First-principles data

ScCuB (No. 63) was studied in r2SCAN, where its lightness (L*) equals 74, its colour parameter a* equals 2, its CIELAB b* equals 0.00 and its CIELAB chroma C* equals 2.